SbBO4 [I4_1/amd] by DFT (r2SCAN) -> effective mass of electrons in the (001) plane 0.29 m0, electron m* (∥ c) 0.36 m0
Tl2SrCaCl6 [R3] by r2SCAN shifted to the HSE06 gap + SOC -> index of refraction at 589 nm for light polarized perpendicular to the c-axis 1.86, refractive index along the c axis at 589 nm 1.83
MgAg6Al6 [P6/mmm] by DFT (r2SCAN) -> magnitude of CQ(Al) 1.60 MHz, highest ν_NQR(Al) 0.444 MHz
Zr3Pd [Cmcm] by DFT (r2SCAN) -> density of electronic states at εF 1.04 per eV per atom
Ca3Ir2B [C2/c] by DFT (r2SCAN) -> lightness in the CIE L*a*b* color space 72, a* coordinate in CIELAB color space 1, b* (CIELAB color) 3, chroma (C*ab) 3
V4W3Mo [Pmmm] by DFT (r2SCAN) -> lightness in the CIE L*a*b* color space 80, a* coordinate in CIELAB color space 0.00, b* (CIELAB color) 1, chroma (C*ab) 1
C2H4N12 [P2_1/c] by r2SCAN+rVV10 -> shear elastic modulus 8.2 GPa, elastic modulus (E) 20.8 GPa, Poisson's ratio ν 0.27, crystal density 1.74 g cm⁻³, B 14.4 GPa, elastic anisotropy (universal index) 7.5
Cs2Sc2TeSe3 [P3m1] by r2SCAN+rVV10 -> in-plane (ab) hole effective mass 0.37 m0